Simulation summary

Ca2PdCu4Ge3 [P-4m2]; r2SCAN meta-GGA; dNN(Cu–Ge): 2.36 Å; dNN(Pd–Cu): 2.50 Å; dNN(Ca–Cu): 3.12 Å
Ba2CoInO5 [P21]; r2SCAN+U; dNN(Co–O): 1.76 Å; dNN(In–O): 2.11 Å; dNN(Ba–O): 2.65 Å
Ca2AuAl [P21/m]; r2SCAN meta-GGA; dNN(Au–Al): 2.56 Å; dNN(Ca–Al): 3.18 Å
NaLi3Mg4F12 [Im-3]; r2SCAN meta-GGA; dNN(Li–F): 1.96 Å; dNN(Mg–F): 1.97 Å; dNN(Na–F): 2.64 Å